Simulation summary

When AgInPCl [P3m1] (+3% biaxial strain in the (10-10) plane) is calculated with PBE, the lowest optical phonon at the zone centre (negative if imaginary) is 17.29 cm⁻¹.